{"compound": "a shorted capacitor of polar (Pca21) Hf0.5Zr0.5O2 (001) between Ti-ended TiN(111) electrodes", "system": "8 cation planes thick, ordered alloy, rock-salt TiN strained to fit the film, abrupt single-domain model, polarization counted from cubic fluorite, polarized from bottom to top, with one O vacancy between cation planes 6 and 7 from the bottom, on a site that is fourfold in the bulk, one per 79 Å², neutral cell", "method": "RPBE on r²SCAN+rVV10 geometries", "remark": "not checked against measurements; the film became distorted at an interface", "uncorrected E_form per vacancy with μ set by O2 at 0 K [eV]": 5.13}
{"compound": "(001)-oriented polar orthorhombic Hf0.5Zr0.5O2 film (space group Pca2_1) between two short-circuited RhAl(110) electrodes", "system": "8 cation planes thick, ordered alloy, CsCl-type RhAl strained to fit the film, abrupt single-domain model, polarization counted from cubic fluorite, polarized from bottom to top, with one O vacancy in the outermost layer at the bottom interface, one per 79 Å², neutral cell", "method": "r²SCAN+rVV10", "remark": "not checked against measurements", "uncorrected E_form per vacancy with μ set by O2 at 0 K [eV]": 3.60, "Bader electron transfer ΔN (defect → bottom-electrode atoms)": 1.11, "electron donation from the defect to the top electrode (TE) atoms by Bader partitioning": 0.01}
{"compound": "slab of Pca2_1 Hf0.5Zr0.5O2(111) in contact on both sides with the (111) surface of short-circuited rhodium electrodes", "system": "6 cation planes thick, ordered alloy, fcc Rh strained to fit the film, abrupt single-domain model, polarization counted from cubic fluorite, polarized from bottom to top, with one O vacancy just under cation plane 3 from the bottom (by its place in the cubic fluorite), on a site that is fourfold in the bulk, one per 45 Å², neutral cell", "method": "LDA on r²SCAN+rVV10 geometries", "remark": "not checked against measurements", "uncorrected E_form per vacancy with μ set by O2 at 0 K [eV]": 6.49}
{"compound": "shorted metal-ferroelectric-metal structure of Pca2_1 Hf0.5Zr0.5O2(111) with Ru(0001) as top and bottom electrodes", "system": "6 cation planes thick, ordered alloy, hcp Ru strained to fit the film, abrupt single-domain model, polarization counted from cubic fluorite, polarized from bottom to top, with one O vacancy just under cation plane 3 from the bottom (by its place in the cubic fluorite), on a site that is fourfold in the bulk, one per 45 Å², neutral cell", "method": "LDA on r²SCAN+rVV10 geometries", "remark": "not checked against measurements", "uncorrected E_form per vacancy with μ set by O2 at 0 K [eV]": 6.57}
{"compound": "shorted metal-ferroelectric-metal structure of Pca2_1 HfO2(111) with Ru(0001) as top and bottom electrodes", "system": "6 cation planes thick, hcp Ru strained to fit the film, abrupt single-domain model, polarization counted from cubic fluorite, polarized from bottom to top, with one O vacancy in the outermost layer at the bottom interface, one per 45 Å², neutral cell", "method": "LDA on r²SCAN+rVV10 geometries", "remark": "not checked against measurements", "uncorrected E_form per vacancy with μ set by O2 at 0 K [eV]": 3.93}
{"compound": "(001)-oriented polar orthorhombic Hf0.5Zr0.5O2 film (space group Pca2_1) between two short-circuited IrAl(110) electrodes", "system": "8 cation planes thick, ordered alloy, CsCl-type IrAl strained to fit the film, abrupt single-domain model, polarization counted from cubic fluorite, polarized from bottom to top, with one O vacancy in the outermost layer at the bottom interface, one per 79 Å², neutral cell", "method": "RPBE on r²SCAN+rVV10 geometries", "remark": "not checked against measurements", "uncorrected E_form per vacancy with μ set by O2 at 0 K [eV]": 2.64}
{"compound": "shorted metal-ferroelectric-metal structure of Pca2_1 Hf0.5Zr0.5O2(001) with Mo(110) as top and bottom electrodes", "system": "8 cation planes thick, ordered alloy, bcc Mo strained to fit the film, abrupt single-domain model, polarization counted from cubic fluorite, polarized from bottom to top, with one O vacancy between cation planes 7 and 8 from the bottom, on a site that is fourfold in the bulk, one per 79 Å², neutral cell", "method": "PBEsol on r²SCAN+rVV10 geometries", "remark": "not checked against measurements", "uncorrected E_form per vacancy with μ set by O2 at 0 K [eV]": 5.52}
{"compound": "metal-ferroelectric-metal stack of (001)-oriented Pca2_1 Hf0.5Zr0.5O2 and Co-terminated CoSi2(001) at zero bias", "system": "8 cation planes thick, ordered alloy, fluorite-type CoSi2 strained to fit the film, abrupt single-domain model, polarization counted from cubic fluorite, polarized from bottom to top, with one O vacancy in the outermost layer at the top interface, one per 53 Å², neutral cell", "method": "PBEsol with a finer k-mesh on r²SCAN+rVV10 geometries", "remark": "not checked against measurements; the electrode is strained by up to 5.1%", "uncorrected E_form per vacancy with μ set by O2 at 0 K [eV]": 4.71}
{"compound": "MFM capacitor at V = 0 (film: Pca21 Hf0.5Zr0.5O2 (001), both electrodes: TaN (111) with Ta termination)", "system": "8 cation planes thick, ordered alloy, rock-salt TaN strained to fit the film, abrupt single-domain model, polarization counted from cubic fluorite, polarized from bottom to top, with one O vacancy in the outermost layer at the bottom interface, one per 79 Å², neutral cell", "method": "r²SCAN+rVV10", "remark": "not checked against measurements; an electrode reconstructed; includes a change in the film far from the defect; includes the electrode's rearranging", "uncorrected E_form per vacancy with μ set by O2 at 0 K [eV]": 5.10}
{"compound": "slab of Pca2_1 Hf0.5Zr0.5O2(111) in contact on both sides with the (111) surface of short-circuited platinum electrodes", "system": "6 cation planes thick, ordered alloy, fcc Pt strained to fit the film, abrupt single-domain model, polarization counted from cubic fluorite, polarized from bottom to top, with one O vacancy just above cation plane 1 from the bottom (by its place in the cubic fluorite), on a site that is fourfold in the bulk, one per 45 Å², neutral cell", "method": "r²SCAN+rVV10", "remark": "not checked against measurements; an electrode reconstructed", "uncorrected E_form per vacancy with μ set by O2 at 0 K [eV]": 3.72, "Bader electron transfer ΔN (defect → bottom-electrode atoms)": 0.91, "electron donation from the defect to the top electrode (TE) atoms by Bader partitioning": -0.01}
{"compound": "a shorted capacitor of polar (Pca21) Hf0.5Zr0.5O2 (001) between O-ended IrO2(100) electrodes", "system": "8 cation planes thick, ordered alloy, rutile IrO2 strained to fit the film, abrupt single-domain model, polarization counted from cubic fluorite, polarized from bottom to top, with one O vacancy in the outermost layer at the top interface, one per 79 Å², neutral cell", "method": "LDA on r²SCAN+rVV10 geometries", "remark": "not checked against measurements; the film became distorted at an interface", "uncorrected E_form per vacancy with μ set by O2 at 0 K [eV]": 3.54}
{"compound": "shorted metal-ferroelectric-metal structure of Pca2_1 ZrO2(111) with Ru(0001) as top and bottom electrodes", "system": "6 cation planes thick, hcp Ru strained to fit the film, abrupt single-domain model, polarization counted from cubic fluorite, polarized from bottom to top, with one O vacancy in the outermost layer at the bottom interface, one per 46 Å², neutral cell", "method": "r²SCAN+rVV10", "remark": "not checked against measurements", "uncorrected E_form per vacancy with μ set by O2 at 0 K [eV]": 3.78, "Bader electron transfer ΔN (defect → bottom-electrode atoms)": 0.86, "electron donation from the defect to the top electrode (TE) atoms by Bader partitioning": 0.02}